Within r2SCAN+rVV10, wurtzite ZnO with Ca on 8.33% of the cation sites ((0001) film at +2% biaxial strain, one quasi-random Zn44Ca4O48 cell, lowest unconstrained path found for polarization reversal in 48 formula units) is found to have a V‡ per cation site of 24.64 Å3, a c/a ratio at the transition state of 1.532 and a calculated band gap (at the transition state) of 1.48 eV.
Al0.67Sc0.33N in the sodium chloride structure with Si occupying 4.17% of the cation positions and C occupying 4.17% of the anion positions (unstressed, disorder represented by a single Al30Sc16Si2C2N46 quasirandom cell) was studied in r2SCAN+rVV10, where its V per cation equals 18.72 Å3.
antipolar orthorhombic Pbca HfO2 with a gadolinium cation fraction of 12.5% and a compensating oxygen-vacancy concentration of 3.12% of O sites (Hf28Gd4O62 SQS supercell, one configuration, matched to the polar phase's (111) plane at 0% biaxial strain, own lowest-energy orientation) was studied in r2SCAN+rVV10, where its V per cation equals 33.88 Å3 and its mean biaxial stress (tension positive) equals -0.7 GPa.
wz-ZnO with a cation-site Cd concentration of 25% (biaxially strained (-1%) (0001) film, single Zn36Cd12O48 SQS, coherent polarization reversal through the layered hexagonal phase) was studied in r2SCAN+rVV10, where its V‡ per cation site equals 22.00 Å3, its c/a ratio at the transition state equals 1.432 and its calculated band gap (at the transition state) equals 1.21 eV.